DFT results

Within hybrid DFT (HSE06), a Pd5Ag3(110) slab in No. 69 (6.8 Å film) is found to have a work function of 4.93 eV. a CoNi2Al4(0001) slab in No. 166 (12.9 Å film) was studied in SCAN+rVV10, where its work function equals 4.44 eV. Within DFT (PBEsol), a USiS(100) slab in No. 129 (9.3 Å film) is found to have a work function of 3.64 eV. Within optPBE-vdW, a thin film exposing the (001) face of Pd8Al (about 8 Å thick, with Si for the outermost Al) is found to have a work function of 5.22 eV. Within hybrid DFT (HSE06), a Fe4CoPt3(100) slab in No. 139 (3.8 Å film) (remark: doubtful: the cells may be in different spin or electronic states, so their differences needn't come from the stated change) is found to have a work function of 4.58 eV. a Cu2SiTe3(100) slab in No. 44 (8.4 Å film) was studied in DFT (r2SCAN), where its work function equals 4.92 eV. an AuBi2Sb(10-10) slab in No. 166 (7.4 Å film) was studied in DFT (PBEsol), where its work function equals 4.20 eV. A (100) film of TaCoNi2 (about 7 Å thick, with Ru for the outermost Co) was studied in DFT (r2SCAN), where its work function equals 4.60 eV. a ThZn4(100) slab in No. 139 (8.4 Å film) was studied in optPBE-vdW, where its work function equals 4.08 eV. Within HSEsol, a thin film exposing the (100) face of NiAu2In (about 8 Å thick ({110} on the underlying tetragonal axes), with Sn for the outermost In) is found to have a work function of 4.84 eV. Al incorporated on the Mo sublattice in a sheet of MoTe2 (25% Al) was studied in hybrid DFT (HSE06) (remark: doubtful), where its work function equals 4.95 eV. The (11-20) surface of CaAuAs in P-6m2 (6.5 Å film) was studied in BEEF-vdW (remark: doubtful), where its work function equals 4.00 eV. a Hf6CuZn5(001) slab in No. 71 (13.8 Å film) was studied in DFT (PBEsol), where its work function equals 4.42 eV. Within DFT (r2SCAN), a thin film exposing the (010) face of VMo3 (about 9 Å thick ({110} on the underlying cubic axes), with Nb for the outermost V) is found to have a work function of 4.70 eV. Within hybrid DFT (HSE06), a Ba2Pt6SiAs(11-20) slab in No. 166 (6.7 Å film) is found to have a work function of 4.31 eV. Within hybrid DFT (HSE06), an ordered HfSb0.5As0.25P0.25(11-20) slab in No. 164 (3.8 Å film) (remark: doubtful) is found to have a work function of 4.52 eV. an ordered W0.75Mo0.25(100) slab in No. 129 (9.4 Å film) was studied in WC, where its work function equals 3.56 eV. The (100) surface of Rh4CoNi5 in C2/m (6.4 Å film) was studied in DFT (PBEsol), where its work function equals 4.77 eV. Within DFT (PBEsol), a Hf4GaSnN2(11-20) slab in No. 187 (4.8 Å film) is found to have a work function of 3.47 eV. Within DFT (PBEsol), the (100) surface of Zr2TiRuN4 in P21/m (10.2 Å film) is found to have a work function of 4.11 eV. Within rev-vdW-DF2, a 2D sheet of NiPSe3 in No. 148 (2 layers) (remark: not the ground state) is found to have a work function of 5.01 eV. Within DFT (PBEsol), the (001) surface of PdPS in P213 (5.8 Å film) is found to have a work function of 5.16 eV. Within BEEF-vdW, a (110) film of Sc3Pd2Zn (about 9 Å thick, with Au for the outermost Pd) is found to have a work function of 3.86 eV. Within vdW-DF-cx, a Ru2CoNiGe4(010) slab in No. 8 (5.6 Å film) is found to have a work function of 4.67 eV. The (101) surface of AgAl8 in I4/mmm (10.9 Å film) was studied in DFT-LDA, where its work function equals 4.37 eV. a Mn2Fe3Al4(10-10) slab in No. 164 (14.1 Å film) was studied in DFT (PBEsol), where its work function equals 4.25 eV. Within DFT (r2SCAN), a thin film exposing the (100) face of Ag4Al3 (about 11 Å thick ({211} on the underlying cubic axes), with Cu for the outermost Ag) is found to have a work function of 4.52 eV. Within DFT-LDA, the (110) surface of Mo3Cr4 in I4/mmm (4.2 Å film) is found to have a work function of 4.50 eV. The (110) surface of Ta3In in P4/mmm (4.8 Å film) was studied in SG4, where its work function equals 4.69 eV. Within DFT (r2SCAN), the (100) surface of Ca2Pd2Ag in Immm (6.7 Å film) is found to have a work function of 3.45 eV. a Pt5PdGe2Si(010) slab in No. 38 (11.4 Å film) was studied in DFT (PBEsol), where its work function equals 5.02 eV. A thin film exposing the (11-20) face of LiYbPb (about 10 Å thick, with Na for the outermost Li) was studied in DFT (PBEsol), where its work function equals 3.07 eV.